Computed values

| Formula | Symmetry | System | Functional | Remark | E_vac − E_CBM [eV] |
|---|---|---|---|---|---|
| rhombohedral GaAlO3 | R-3, No. 148 | (0001) facet, 4.5 Å thick | WC | - | 3.21 |
| MoO3 | - | 2D sheet | SCAN | - | 6.70 |
| PtSSe | - | 2D sheet | PBE | doubtful | 4.76 |
| chalcopyrite MgGeP2 | - | (1 1 0) facet, 6.2 Å thick | PBE | - | 4.68 |